Within r²SCAN+rVV10, La₃Pd₄Zn₄ (Immm, No. 71) is found to have a Wulff shape elongation of 1.03, a flatness of the crystal's equilibrium form of 1.055, an area fraction of the dominant facet family in the Wulff shape of 30 %, an average surface energy of the equilibrium crystal shape of 1.24 J/m^2, a nanoparticle formation energy (size 5 nm) of -0.512 eV per atom and a sphericity of the Wulff shape of 0.96.